| crystal | space group | functional | B$_0$ [GPa] |
|---|---|---|---|
| Mg$_6$WO$_8$ | Fm$\bar{3}$m, #225 | MACE-MPA-0 (machine-learned potential) | 129 |
| Ca4HgPb2 | R-3m | PET-MAD-S 1.6 (machine-learned potential) | 31 |